seventh transition state in the aqueous cleavage of the Si-N bond of Si(NHSiH3)2F-NHSiH3 (a cluster model of silicon nitride) by water (helped by H3PO4), 3 further explicit waters, etchant at 1 mol/L, associative path; at this point: H transfer / B3LYP-D4/C-PCM / internuclear distance of the scissile Si–N bond to the leaving group 2.001 angstrom / magnitude of the imaginary wavenumber 916 cm^-1
second transition state in the aqueous cleavage of the Si-N bond of Si(NHSiH3)2F-NHSiH3 (a cluster model of silicon nitride) by water, 3 further explicit waters, in pure water, associative path; at this point: 3 H transfers / B3LYP-D4/C-PCM / internuclear distance of the scissile Si–N bond to the leaving group 1.780 angstrom / magnitude of the imaginary wavenumber 607 cm^-1
fifth transition state in the aqueous cleavage of the Si-N bond of Si(NH2)2F-NHSiH3 (a cluster model of silicon nitride) by HF2⁻, 1 further explicit water, etchant at 1 mol/L, associative path; at this point: H transfer / B3LYP-D4/C-PCM / internuclear distance of the scissile Si–N bond to the leaving group 2.046 angstrom / magnitude of the imaginary wavenumber 1009 cm^-1
the third intermediate in the aqueous cleavage of the Si-N bond of Si(NH2)F2-NHSiH3 (a cluster model of silicon nitride) by HF, 3 further explicit waters, etchant at 1 mol/L, associative path; at this point: adduct / B3LYP-D4/C-PCM / internuclear distance of the scissile Si–N bond to the leaving group 1.943 angstrom / new-bond length d(Si–O) 1.734 angstrom / bond angle between the newly attached and departing groups 92 deg
third transition state in the aqueous cleavage of the Si-N bond of SiF2-NH in the ring SiF2NH(SiH2NH)2 (a cluster model of silicon nitride) by HF with H3O⁺, 3 further explicit waters, etchant at 1 mol/L, its parts already together, associative path; at this point: Si-N breaks / B3LYP-D4/C-PCM / internuclear distance of the scissile Si–N bond to the leaving group 2.657 angstrom / magnitude of the imaginary wavenumber 62 cm^-1
second intermediate formed during Si–N scission of the Si3N4 model cluster Si(NHSiH$_{3}$)$_{2}$F-NHSiH$_{3}$ by H$_{2}$PO$_{4}$⁻ in water, 3 further explicit waters, etchant at 1 mol/L, associative path; at this point: adduct / B3LYP-D4/C-PCM / internuclear distance of the scissile Si–N bond to the leaving group 2.003 angstrom / new-bond length d(Si–O) 1.687 angstrom / bond angle between the newly attached and departing groups 87 deg
fourth transition state in the aqueous cleavage of the Si-N bond of Si(NH2)3-NH2 (a cluster model of silicon nitride) by HF with H3PO4, 3 further explicit waters, etchant at 1 mol/L, its parts already together, associative path; at this point: Si-N breaks / B3LYP-D4/C-PCM / internuclear distance of the scissile Si–N bond to the leaving group 2.941 angstrom / magnitude of the imaginary wavenumber 104 cm^-1
intermediate INT1 of aqueous-phase Si–N bond scission by NH$_{2}$O⁻ in the Si3N4 model cluster SiF$_{3}$-N(SiH$_{3}$)$_{2}$, 3 further explicit waters, etchant at 1 mol/L, associative path; at this point: adduct / B3LYP-D4/C-PCM / internuclear distance of the scissile Si–N bond to the leaving group 1.727 angstrom
third transition state in the aqueous cleavage of the Si-N bond of Si(OH)3-NHSiF3 (a cluster model of silicon nitride) by HF with H3O⁺, 3 further explicit waters, etchant at 1 mol/L, its parts already together, associative path; at this point: H transfer / B3LYP-D4/C-PCM / internuclear distance of the scissile Si–N bond to the leaving group 1.829 angstrom / magnitude of the imaginary wavenumber 922 cm^-1
third intermediate in the aqueous cleavage of the Si-N bond of SiH2(NH2)-NHSiH3 (a cluster model of hydrogen-rich nitride or polysilazane) by HF2⁻, 3 further explicit waters, etchant at 1 mol/L, associative path; at this point: adduct / B3LYP-D4/C-PCM / internuclear distance of the scissile Si–N bond to the leaving group 2.051 angstrom
the fifth intermediate in the aqueous cleavage of the Si-N bond of Si(NH2)3-N(SiH3)2 (a cluster model of silicon nitride) by H3PO4, 3 further explicit waters, etchant at 1 mol/L, associative path; at this point: adduct / B3LYP-D4/C-PCM / internuclear distance of the scissile Si–N bond to the leaving group 2.012 angstrom
first intermediate in the aqueous cleavage of the Si-N bond of Si(NHSiH3)(OSiH3)(OH)-NHSiH3 (a cluster model of silicon oxynitride) by F⁻, 3 further explicit waters, etchant at 1 mol/L, associative path; at this point: adduct / B3LYP-D4/C-PCM / internuclear distance of the scissile Si–N bond to the leaving group 1.740 angstrom / new-bond length d(Si–F) 1.788 angstrom / bond angle between the newly attached and departing groups 90 deg
the intermediate in the aqueous cleavage of the Si-N bond of Si(OH)3-NHSi(OH)3 (a cluster model of silicon nitride) by acid hydrolysis with H3O⁺, 3 further explicit waters, etchant at 1 mol/L, associative path; at this point: adduct / B3LYP-D4/C-PCM / internuclear distance of the scissile Si–N bond to the leaving group 1.978 angstrom
fourth transition state in the aqueous cleavage of the Si-N bond of Si(NH2)3-N(SiH3)2 (a cluster model of silicon nitride) by H3PO4, 3 further explicit waters, etchant at 1 mol/L, associative path; at this point: Si-O forms and H transfer / B3LYP-D4/C-PCM / internuclear distance of the scissile Si–N bond to the leaving group 1.719 angstrom / magnitude of the imaginary wavenumber 72 cm^-1 / r(Si–O, forming) 3.018 angstrom / angle between the forming bond and the leaving-group bond 172 deg
first activated complex in the rupture of the Si-N bond of the SiCN model cluster Si(NH$_{2}$)$_{3}$-NHCH$_{3}$ by the F⁻ anion in aqueous medium, 3 further explicit waters, etchant at 1 mol/L, associative path; at this point: Si-F forms / B3LYP-D4/C-PCM / internuclear distance of the scissile Si–N bond to the leaving group 1.777 angstrom / magnitude of the imaginary wavenumber 156 cm^-1 / r(Si–F, forming) 2.362 angstrom / angle between the forming bond and the leaving-group bond 176 deg
the third transition state in the aqueous cleavage of the Si-N bond of Si(NH2)3-NHSi(NH2)3 (a cluster model of silicon nitride) by water (helped by H3PO4), 3 further explicit waters, etchant at 1 mol/L, associative path; at this point: H transfer / B3LYP-D4/C-PCM / internuclear distance of the scissile Si–N bond to the leaving group 1.849 angstrom / magnitude of the imaginary wavenumber 933 cm^-1
fourth transition state in the aqueous cleavage of the Si-N bond of SiF3-N(SiH3)2 (a cluster model of silicon nitride) by H2SO4, 3 further explicit waters, etchant at 1 mol/L, its parts already together, associative path; at this point: Si-O forms and H transfer / B3LYP-D4/C-PCM / internuclear distance of the scissile Si–N bond to the leaving group 1.941 angstrom / magnitude of the imaginary wavenumber 58 cm^-1 / r(Si–O, forming) 2.708 angstrom / angle between the forming bond and the leaving-group bond 81 deg
the second transition state in the aqueous cleavage of the Si-N bond of Si(OH)2-NH in the ring Si(OH)2NH(SiH2NH)3 (a cluster model of silicon nitride) by F⁻, 3 further explicit waters, etchant at 1 mol/L, associative path; at this point: H transfer / B3LYP-D4/C-PCM / internuclear distance of the scissile Si–N bond to the leaving group 1.729 angstrom / magnitude of the imaginary wavenumber 175 cm^-1
gas-phase ligand-exchange reaction SiH$_{2}$Cl$_{2}$ + SiH$_{3}$N(CH$_{3}$)$_{2}$ → SiHCl$_{2}$N(CH$_{3}$)$_{2}$ + SiH$_{4}$ / ωB97X-D3(BJ) / d(Si–N) of the new bond in the first product 1.69 angstrom / Mayer bond order (MBO) of the newly formed Si–N bond in the first product 1.24 / q_Si (Hirshfeld, product 1) 0.37 e / distance between the newly bonded Si and H atoms in the second product 1.48 angstrom / MBO(Si–H) for the new bond in the second product 0.96 / Hirshfeld charge on Si in the second product 0.29 e
transition state 2 of the aqueous Si(NHSiH$_{3}$)$_{3}$-NH$_{2}$ + H$_{3}$PO$_{4}$ reaction (Si-N cleavage, silicon nitride cluster model), 3 further explicit waters, etchant at 1 mol/L, associative path; at this point: H transfer / B3LYP-D4/C-PCM / internuclear distance of the scissile Si–N bond to the leaving group 2.043 angstrom / magnitude of the imaginary wavenumber 927 cm^-1
the third intermediate in the aqueous cleavage of the Si-N bond of Si(NH2)2-NH in the ring Si(NH2)2NH(SiH2NH)2 (a cluster model of silicon nitride) by HF with H3O⁺, 3 further explicit waters, etchant at 1 mol/L, its parts already together, associative path; at this point: adduct / B3LYP-D4/C-PCM / internuclear distance of the scissile Si–N bond to the leaving group 1.812 angstrom
first transition state in the aqueous cleavage of the Si-N bond of SiF3-N(SiH3)2 (a cluster model of silicon nitride) by HF with acetic acid, 3 further explicit waters, etchant at 1 mol/L, its parts already together, associative path; at this point: Si-F forms and H transfer / B3LYP-D4/C-PCM / internuclear distance of the scissile Si–N bond to the leaving group 1.685 angstrom / magnitude of the imaginary wavenumber 178 cm^-1 / r(Si–F, forming) 2.416 angstrom / angle between the forming bond and the leaving-group bond 82 deg
second transition state in the aqueous cleavage of the Si-N bond of Si(OSiH3)(NH2)2-NHSiH3 (a cluster model of silicon oxynitride) by H3PO4, 3 further explicit waters, etchant at 1 mol/L, associative path; at this point: H transfer / B3LYP-D4/C-PCM / internuclear distance of the scissile Si–N bond to the leaving group 1.734 angstrom / magnitude of the imaginary wavenumber 331 cm^-1
gas-phase reaction MoOCl4 + Si(NH2)(OSiH3)3 → Mo(OSi(OSiH3)3)(NH2)Cl4, second reactant: a molecular model of an amino group on oxide; surface modeled: silicon oxynitride / ωB97X-D3(BJ) / Si–N distance in the product (broken bond) 3.45 angstrom / Mayer bond order between the formerly bonded Si and N atoms in the product 0.00 / r(Mo–N) for the bond formed in the product 1.91 angstrom / product Mayer bond order for the newly created Mo–N bond 1.41 / r(Si–O) for the bond formed in the product 1.68 angstrom / product Mayer bond order for the newly created Si–O bond 0.91